Calculated properties

| crystal | case | theory | remark | result |
|---|---|---|---|---|
| clean TiN(100) | reaction Ru(EtCp)2 → C14H17Ru* + H* (by C-H scission, on the surface's metal atoms; Ru(EtCp)2 = bis(ethylcyclopentadienyl)ruthenium) at a full inhibitor layer of 1,3-dimethylimidazol-2-ylidene (bound by IMe → C5H7N2* + ½ H2; 3.4 per nm²), 1.78 nm² cell, gas at 10 Pa | transition-state theory on rev-vdW-DF2//r2SCAN+rVV10 | not checked against measurements; other bonds change too; with estimated vibrations | log10 of the reverse rate constant in s⁻¹ (250 °C) 5.1 |
| wz-CoO(0001) with 5.7 bridging OH nm⁻², as a model of the native oxide on cobalt | reaction MoCl5 → MoCl4* + Cl* at a full inhibitor layer of acetic acid (bound by AcOH + OH* → C2H3O2* + H2O; 5.7 per nm²), less one molecule per cell,, 1.40 nm² cell, gas at 10 Pa | transition-state theory on rev-vdW-DF2//r2SCAN+rVV10 | not checked against measurements; from a constrained structure, not a true saddle; in the adsorbed product the ligand only bridges to the surface; its electronic state is in doubt; other bonds change too; the rate leaves out the wait in a deeper state, so may be far too fast; the top may be a constrained point on the way into the layer; this method nearly closes the oxide's gap; with estimated vibrations | log10 of the reverse rate constant in s⁻¹ (400 °C) -2.0 |
| amorphous Ta2O5 with 4.7 OH per nm² | reaction O-H* + HfI4 → O-HfI3* + HI, 1.27 nm² cell, gas at 10 Pa | transition-state theory on rev-vdW-DF2//r2SCAN+rVV10 | this method missed its lab check on sticking probabilities; one patch of a glass that a learned potential made; the slab has a lower form | log10 of the reverse rate constant in s⁻¹ (250 °C) 5.5; log10 of the reaction probability per collision (250 °C) 0.0 |
| amorphous Si3N4 film surface with NH2 and NH site densities of 4.3 and 4.3 nm⁻², respectively | reaction N-H* + BCl3 → N-BCl2* + HCl, 1.16 nm² cell, gas at 10 Pa | transition-state theory on rev-vdW-DF2//r2SCAN+rVV10 | this method missed its lab check on sticking probabilities; its edge-sharing tetrahedra may be unusually reactive; one patch of a glass that a learned potential made; the adsorbed by-product has given its proton to another atom; the slab has a lower form | log10 of the reverse rate constant in s⁻¹ (250 °C) 11.0 |
| bare Ru(0001) surface | reaction Ru(tmm)(CO)3 → Ru(tmm)(CO)2* + CO* (Ru(tmm)(CO)3 = tricarbonyl(trimethylenemethane)ruthenium) at a full inhibitor layer of trimethoxy(propyl)silane (bound by Si(nPr)(OMe)3 → SiC6H15O3* + ½ H2; 1.9 per nm²), less one molecule per cell,, 1.57 nm² cell, gas at 10 Pa | transition-state theory on optB88-vdW//r2SCAN+rVV10 | not checked against measurements; other bonds change too; with estimated vibrations | log10 of the reverse rate constant in s⁻¹ (250 °C) 11.5; log10 of the reaction probability per collision (250 °C) 0.0 |
| amorphous HfO2 film surface with an areal OH density of 6.7/nm² | reaction [C4H9O3P]H* + Hf(NEtMe)4 → [C4H9O3P]Hf(NEtMe)3* + HNEtMe (Hf(NEtMe)4 = tetrakis(ethylmethylamido)hafnium) at a full inhibitor layer of butylphosphonic acid (bound by BuPO3H2 + OH* → PC4H10O3* + H2O; 3.3 per nm²), less one molecule per cell,, 1.19 nm² cell, gas at 10 Pa | transition-state theory on ωB97M-V//r2SCAN+rVV10 | not checked against measurements; an unconfirmed saddle; one patch of a glass that a learned potential made; other bonds change too; with estimated vibrations | log10 of the reverse rate constant in s⁻¹ (250 °C) 7.5 |
| bare C54-TiSi2(001) | reaction SiMe2(NMe2)2 → C6H17N2Si* + H* (by C-H scission; SiMe2(NMe2)2 = bis(dimethylamino)dimethylsilane), 1.57 nm² cell, gas at 10 Pa | transition-state theory on optB88-vdW//r2SCAN+rVV10 | r2SCAN+rVV10 missed its lab check on sticking probabilities; other bonds change too; the slab has a lower form | log10 of the reverse rate constant in s⁻¹ (250 °C) 9.4 |
| W(110), with half a layer of O in threefold hollows (2×1) | reaction MoF6 → MoF5* + F*, 1.13 nm² cell, gas at 10 Pa | transition-state theory on rev-vdW-DF2//r2SCAN+rVV10 | this method missed its lab check on sticking probabilities; other bonds change too | log10 of the reverse rate constant in s⁻¹ (250 °C) 11.5 |
| disordered RuO2 layer on Ru(0001), with 3.8 OH per nm² (a model of ruthenium's native oxide) | reaction HfCl4 → HfCl3* + Cl*, 1.57 nm² cell, gas at 10 Pa | transition-state theory on optB88-vdW//r2SCAN+rVV10 | r2SCAN+rVV10 missed its lab check on sticking probabilities; a structure isn't fully relaxed; from a constrained structure, not a true saddle; its electronic state is in doubt; one patch of a glass that a learned potential made; with estimated vibrations | log10 of the reverse rate constant in s⁻¹ (250 °C) 8.7 |
| bare Mo(110) | reaction Mo-[C3H7Si]* + MoCl5 → Mo-MoCl4* + [C3H7Si]Cl at a full inhibitor layer of trichloro(propyl)silane (bound by Si(nPr)Cl3 → SiC3H7* + 3 Cl*; 2.0 per nm²), 1.54 nm² cell, gas at 10 Pa | transition-state theory on r2SCAN+rVV10 | not checked against measurements; a higher saddle may lie on the way; from a constrained structure, not a true saddle; other bonds change too; with estimated vibrations | log10 of the reverse rate constant in s⁻¹ (400 °C) 6.0 |
| amorphous SiO2 film surface with an areal OH density of 4.1/nm² | reaction C2F3O2* + H* → CF3COOH at a full inhibitor layer of CF3COOH (bound by CF3COOH + OH* → C2O2F3* + H2O; 3.4 per nm²), 1.45 nm² cell | transition-state theory on optB88-vdW//r2SCAN+rVV10 | r2SCAN+rVV10 missed its lab check on layers' densities and losses; a lower path may exist; one patch of a glass that a learned potential made; the adsorbed product is no minimum; the products lie above the transition state; the slab has a lower form | log10 of the reverse rate constant in s⁻¹ (250 °C) 12.2 |
| amorphous Al2O3 film surface with an areal OH density of 7.2/nm² | reaction O-H* + Si(nPr)Cl3 → O-Si(nPr)Cl2* + HCl (Si(nPr)Cl3 = trichloro(propyl)silane), 1.11 nm² cell, gas at 10 Pa | transition-state theory on optB88-vdW//r2SCAN+rVV10 | r2SCAN+rVV10 missed its lab check on sticking probabilities; one patch of a glass that a learned potential made; other bonds change too; the slab has a lower form | log10 of the reverse rate constant in s⁻¹ (250 °C) 3.9; log10 of the reaction probability per collision (250 °C) -0.1 |
| bare Cu(111) surface | reaction HfCp(NMe2)3 → C11H22HfN3* + H* (by C-H scission; HfCp(NMe2)3 = (cyclopentadienyl)tris(dimethylamido)hafnium) at a full inhibitor layer of pivalic acid (bound by tBuCOOH → C5H9O2* + ½ H2; 3.4 per nm²), 1.48 nm² cell, gas at 10 Pa | transition-state theory on r2SCAN+rVV10 | not checked against measurements; a product has no bond to the surface, and might desorb; an unconfirmed saddle; the inhibitors move aside, over an unknown barrier; with estimated vibrations | log10 of the reverse rate constant in s⁻¹ (250 °C) 7.2 |
| bare cubic TaN(100), distorted | reaction MoF6 → MoF5* + F*, 1.54 nm² cell, gas at 10 Pa | transition-state theory on r2SCAN+rVV10 | this method missed its lab check on sticking probabilities; a lower path may exist; a structure isn't fully relaxed; its electronic state is in doubt; the ideal slab's distortion is peculiar to this cell | log10 of the reverse rate constant in s⁻¹ (250 °C) -12.1 |
| amorphous TiO2 film surface with an areal OH density of 4.1/nm² | reaction O-H* + Hf(NMe2)4 → O-Hf(NMe2)3* + HNMe2 (Hf(NMe2)4 = tetrakis(dimethylamido)hafnium), 1.46 nm² cell, gas at 10 Pa | transition-state theory on optB88-vdW//r2SCAN+rVV10 | r2SCAN+rVV10 missed its lab check on sticking probabilities; one patch of a glass that a learned potential made | log10 of the reverse rate constant in s⁻¹ (250 °C) 3.4; log10 of the reaction probability per collision (250 °C) 0.0 |